Q: What does r2SCAN+rVV10 give for Li3Ba3Lu2ScO9 (C2221)?
A: The heat of formation is -3.13 eV atom⁻¹.